Computed values

Sc5SiTe4 [I4/m, No. 87] | PET-OMAD-S (machine-learned potential) | ΔHf: -1.16 eV/atom
Sc-Pt-Sn compound Sc5Pt4Sn [P4/mmm, No. 123] | vdW-DF (remark: doubtful: it includes the strain energy of another functional's geometry) | ΔHf: -1.13 eV/atom
Ta-Mo-Co-Al compound TaMoCo3Al3 [Pmm2, No. 25] | LDA (remark: doubtful: it includes the strain energy of another functional's geometry) | ΔHf: -0.16 eV/atom
TaV3Co4Ge4 [Cc] | PBEsol | ΔHf: -0.40 eV/atom
Pb2Si7C [R3m, No. 160] | HSE06 (remark: doubtful: it includes the strain energy of another functional's geometry) | ΔHf: 0.41 eV/atom
In7AlAs8 [Pmmm] | PBEsol | ΔHf: -0.07 eV/atom
Ru-Pt-Ni-Al compound Ru2PtNiAl4 [P4mm, No. 99] | AM05 (remark: doubtful: it includes the strain energy of another functional's geometry) | ΔHf: -0.76 eV/atom
V-Au-Al-Ga compound V2Au2Al3Ga [Fmmm, No. 69] | r2SCAN | ΔHf: -0.31 eV/atom
titanium indium carbide Ti8InC4 [I4/m, No. 87] | PET-OMAD-S (machine-learned potential) | ΔHf: -0.74 eV/atom
Sn2Zn3Se3Te2 [R-3m, No. 166] | r2SCAN | ΔHf: -0.35 eV/atom
beryllium mercury tin selenide BeHgSnSe4 [I-4, No. 82] | PBEsol+D3(BJ) | ΔHf: -0.37 eV/atom
cobalt titanium nitride CoTiN2 [P3m1, No. 156] | RPA@r²SCAN | ΔHf: -0.62 eV/atom
Pd-Ni-Al compound Pd6NiAl2 [Fmmm, No. 69] | WC (remark: doubtful: it includes the strain energy of another functional's geometry) | ΔHf: -0.56 eV/atom
C10H8Br2Cl2Bi2Pt [P-1, No. 2] | rVV10 | ΔHf: 0.05 eV/atom
Fe-Mn-Pt-Au compound FeMnPtAu5 [Pmm2, No. 25] | rev-vdW-DF2 (remark: doubtful: it includes the strain energy of another functional's geometry) | ΔHf: 0.05 eV/atom
indium bismuth niobium oxide InBiNb2O8 [I-4, No. 82] | HSE06 | ΔHf: -2.22 eV/atom